Simulation summary

Calculations on FeB-type TiB with r2SCAN yield an electronic DOS in a window of about ±0.2 eV centered on the Fermi energy of 0.449 states/eV per atom.
As measured, Cu (Fm-3m) has a mean surface energy of 1.65 J/m² (solid-vapor). With PW91, we obtain for the (0001) face of 4H-Cu (space group P6$_3$/mmc) (14.5 Å film) (remark: doubtful: it includes the strain energy of another functional's geometry) a specific surface energy of 1.22 J/m².
With PBEsol, we obtain for the (111) face of CaF2-type NiSi$_2$ (6.2 Å film) a ⟨d$_{NN}$⟩ of 2.311 Å, a slab thickness between the outermost nuclei of 4.414 Å and a minimum interatomic distance of 2.309 Å.
With PBE, we obtain for the (100) surface of YNbO4 (space group P21) (5.1 Å film) (remark: doubtful: it includes the strain energy of another functional's geometry) a specific surface energy of 0.87 J/m².
With PBE, we obtain for $\mathrm{In_{Sn}}$ (site 1 of 6) in trigonal AuCuSn$_2$ (space group P3m1) (5.56% In) an electronic DOS in a window of about ±0.4 eV centered on the Fermi energy of 0.336 states/eV per atom.
With PET-OMAD-S (machine-learned potential), we obtain for cubic ordered CdTe$_{0.25}$Se$_{0.75}$ (space group P-43m) an incompressibility of 48 GPa.
Calculations on RuRhAl2 (space group P4/mmm) with PBEsol (remark: doubtful) yield an electronic DOS in a window of about ±0.4 eV centered on the Fermi energy of 0.407 states/eV per atom.
Experimentally, SrTiO3 (perovskite) has a band gap of 3.2 eV (n-type anode, band-gap light photon energy). Calculations on orthorhombic SrTiO$_3$ (space group Amm2) with r2SCANh yield a computed maximum bandgap in the neighbourhood of the Fermi energy of 3.230 eV and a computed highest occupied to lowest unoccupied eigenvalue gap of 3.230 eV.
Calculations on magnesium substituting for aluminum (site 1 of 2) in ordered In0.25Ga0.25Al0.5N (space group Cm) (12.5% Mg) with PBE (remark: doubtful) yield a total spin moment per cell of 0.404 μ_B and a largest on-site spin moment of 0.125 μ_B.
With PBEsol, we obtain for $\mathrm{N_{O}}$ (site 5 of 5) in tetragonal Ba$_4$Zr$_2$HfTiO$_{12}$ (space group I4mm) (4.17% N) a total spin moment per cell of 0.999 μ_B and a largest on-site spin moment of 0.409 μ_B.
With r2SCAN, we obtain for orthorhombic ordered Ge$_{0.5}$Si$_{0.5}$O$_2$ (space group Pmmm) a computed maximum bandgap in the neighbourhood of the Fermi energy of 3.743 eV and a computed highest occupied to lowest unoccupied eigenvalue gap of 3.743 eV.
Experiment gives TiO2 (rutile, P42/mnm) a mean surface energy of 2.2 J/m² (anhydrous surface). With PET-OMAD-S+D3(BJ) (machine-learned potential), we obtain for the (110) face of rutile TiO$_2$ (6.6 Å film) a specific surface energy of 0.83 J/m².
With PBEsol, we obtain for a (110)-oriented film of PbSe (about 9 Å thick, with Mg for the outermost Pb) a computed band gap E$_g$ of 1.13 eV.
With PET-OMAD-S+D3(BJ) (machine-learned potential), we obtain for a sheet of WMo2S2Se4 (space group Cm) (1 layer) a cleavage energy of 0.87 J/m².
With PBEsol, we obtain for the (010) face of orthorhombic SrScSn$_2$Si$_2$ (space group Amm2) (4.2 Å film) a specific surface energy of 0.66 J/m².
With r2SCAN, we obtain for the (010) face of orthorhombic In$_3$PAsSb (space group Imm2) (4.4 Å film) a ⟨d$_{NN}$⟩ of 2.579 Å, a slab thickness between the outermost nuclei of 4.359 Å and a minimum interatomic distance of 2.480 Å.